compound	symmetry	case	method	surface energy [J/m²]
tetragonal Mn₂NiBe	P4/nmm	(100) slab	r2SCAN	1.97